Simulation summary

YCI, two-dimensional crystal, uniaxially strained in-plane by +4.5%, normal to a shortest lattice vector, remaining dimensions unchanged / PET-MAD-S 1.6 (machine-learned potential) / strain energy per atom: 9.813 meV per atom / uniaxial stress (tension positive): 2.949 N/m
monoclinic TiZrPb2O6 [Cm] / DFT-HSE06 / calculated E_g^dir: 3.927 eV